Relaxed structures from a DFT study of F at the coincidence interface of Mo(110) with β-Si3N4(0001)

They can include metastable forms and reference structures, such as a clean host or a free molecule. Learned potentials proposed many of the starting structures, and made any amorphous part.

A periodic cell (FMo90N64Si48), relaxed in r2SCAN with the first 43 atoms held:
203
Lattice="0 7.7175 0 -13.6428 0 0 -1.589 -1.1952 25.0863" pbc="T T T"
Mo -8.42 0.877 0.298
Mo -11.044 1.123 0.42
Mo -5.679 1.087 0.377
Mo -12.134 3.573 0.398
Mo -6.43 3.648 0.365
Mo -1.152 3.65 0.389
Mo -9.145 3.692 0.401
Mo -12.894 6.326 0.419
Mo -1.97 6.362 0.403
Mo -0.095 1.065 0.539
Mo -3.803 3.901 0.468
Mo -4.747 6.328 0.488
Mo -2.956 1.171 0.599
Mo -10.226 6.048 0.669
Mo -7.429 6.262 0.733
N -11.529 1.501 22.033
N -2.222 1.028 22.066
N -6.637 1.457 22.091
Si -14.833 2.458 22.116
N -9.056 4.964 22.099
N -4.761 5.199 22.065
N -13.46 5.405 22.12
Si -10.848 -0.092 22.189
Si -8.401 1.648 22.213
Si -4.013 3.615 22.18
N -2.261 3.849 22.215
Si -1.586 5.47 22.223
Si -7.99 6.339 22.232
N -9.079 0.025 22.329
N -4.514 -0.034 23.431
Si -12.052 2.371 23.426
N -13.751 2.521 23.428
Si -2.784 0.249 23.51
Si -5.623 1.343 23.496
Si -12.49 5.491 23.542
Si -5.175 6.053 23.508
N -11.491 -0.788 23.635
N -8.998 2.539 23.582
N -4.45 2.666 23.573
N -11.335 4.028 23.596
Si -9.538 4.213 23.588
N -6.906 6.341 23.62
N -2.11 6.243 23.74
Mo -10.16 2.362 2.581
Mo -7.413 2.405 2.602
Mo -0.174 4.979 2.606
Mo -11.988 7.52 2.646
Mo -6.505 -0.102 2.721
Mo -12.908 2.398 2.701
Mo -4.704 2.444 2.676
Mo -1.975 2.449 2.66
Mo -11.087 4.917 2.684
Mo -8.319 4.931 2.746
Mo -5.597 4.972 2.724
Mo -2.886 5.015 2.679
Mo -1.074 7.542 2.674
Mo -9.255 7.554 2.681
Mo -3.812 7.561 2.683
Mo -13.812 1.125 4.898
Mo -11.083 1.114 4.899
Mo -8.366 1.121 4.885
Mo -5.611 1.133 4.893
Mo -2.883 1.129 4.915
Mo -12.004 3.677 4.9
Mo -9.262 3.675 4.886
Mo -6.521 3.688 4.907
Mo -3.782 3.701 4.911
Mo -1.075 3.709 4.912
Mo -12.902 6.265 4.898
Mo -10.184 6.263 4.903
Mo -7.442 6.271 4.916
Mo -4.71 6.268 4.915
Mo -1.974 6.274 4.914
Mo -12.005 -0.153 7.142
Mo -6.529 -0.152 7.132
Mo -3.784 -0.154 7.146
Mo -9.265 -0.149 7.116
Mo -12.904 2.418 7.134
Mo -10.178 2.407 7.105
Mo -7.433 2.424 7.11
Mo -4.695 2.424 7.126
Mo -11.093 4.985 7.123
Mo -8.369 4.989 7.116
Mo -5.606 4.996 7.135
Mo -1.075 -0.145 7.157
Mo -1.975 2.417 7.159
Mo -13.813 4.994 7.157
Mo -2.885 5.011 7.155
Mo -5.636 1.089 9.301
Mo -8.338 1.158 9.312
Mo -11.97 3.689 9.347
Mo -9.248 3.702 9.306
Mo -6.548 3.729 9.3
Mo -7.449 6.268 9.335
Mo -2.9 1.11 9.409
Mo -11.09 1.152 9.369
Mo -3.808 3.725 9.372
Mo -1.095 3.726 9.378
Mo -12.89 6.292 9.373
Mo -10.195 6.277 9.354
Mo -4.748 6.279 9.408
Mo -2.004 6.289 9.441
Mo -13.82 1.125 9.456
Mo -9.194 -0.113 11.393
Mo -4.776 2.471 11.364
Mo -12.915 2.454 11.543
Mo -7.424 2.458 11.506
Mo -8.352 4.888 11.521
Mo -13.637 4.999 11.485
Mo -11.004 5.022 11.509
Mo -6.48 -0.043 11.607
Mo -10.215 2.386 11.586
Mo -2.97 5.026 11.574
Mo -1.071 -0.144 11.706
Mo -3.806 -0.003 11.725
Mo -2.064 2.339 11.731
Mo -5.712 5.105 11.663
Mo -11.99 -0.127 11.787
N -2.405 0.733 13.145
N -11.622 1.675 13.087
F -13.43 -0.199 13.368
N -6.78 1.354 13.442
N -2.33 3.855 13.437
Si -4.104 3.526 13.496
N -4.674 5.181 13.5
Si -7.833 6.323 13.522
N -9.053 -0.092 13.649
Si -8.537 1.573 13.567
Si -14.255 3.27 13.571
N -9.303 5.144 13.596
Si -1.647 5.64 13.563
Si -10.47 6.61 13.578
N -13.692 4.951 13.78
N -4.598 0.005 14.732
Si -2.835 0.231 14.793
Si -5.691 1.396 14.826
Si -12.029 2.179 14.761
N -11.39 3.818 14.866
Si -9.657 4.057 14.944
Si -5.217 6.082 14.884
N -13.778 2.415 14.968
N -8.923 2.474 14.996
N -4.587 2.758 14.97
Si -12.48 5.175 15.021
N -6.971 6.202 15.007
N -2.12 6.366 15.019
N -11.364 6.515 15.052
N -2.308 1.044 16.277
N -11.586 1.357 16.275
N -6.624 1.426 16.336
Si -1.213 2.418 16.325
N -2.262 3.845 16.302
Si -10.844 -0.232 16.39
N -9.081 -0.031 16.381
Si -8.382 1.594 16.406
Si -4.029 3.645 16.364
N -9.098 4.871 16.392
N -4.746 5.256 16.358
Si -1.569 5.465 16.413
Si -8.026 6.267 16.408
N -13.453 5.295 16.455
N -4.566 0.001 17.739
Si -2.809 0.198 17.746
Si -12.101 2.24 17.721
Si -5.614 1.419 17.77
N -13.872 2.382 17.769
N -8.866 2.451 17.843
N -4.543 2.823 17.809
N -11.388 3.86 17.785
Si -9.621 4.046 17.828
Si -5.273 6.102 17.79
N -7.039 6.264 17.845
N -2.057 6.321 17.84
Si -12.428 5.289 17.857
N -11.362 6.695 17.862
N -2.284 1.024 19.199
N -11.596 1.431 19.192
N -6.598 1.454 19.226
Si -1.218 2.433 19.213
N -2.264 3.855 19.242
N -4.789 5.251 19.232
Si -10.84 -0.161 19.282
N -9.079 0.01 19.316
Si -8.362 1.619 19.29
Si -4.025 3.659 19.255
N -9.097 4.896 19.257
N -13.427 5.337 19.287
Si -1.558 5.47 19.289
Si -8.033 6.306 19.294
Si -2.798 0.189 20.648
Si -12.097 2.313 20.612
N -13.863 2.44 20.639
N -11.357 -0.965 20.745
N -4.56 -0.001 20.675
Si -5.606 1.422 20.663
N -8.862 2.475 20.726
N -4.52 2.807 20.694
N -11.379 3.926 20.711
Si -9.603 4.081 20.707
Si -12.424 5.348 20.709
Si -5.278 6.1 20.67
N -7.036 6.306 20.731
N -2.073 6.302 20.735
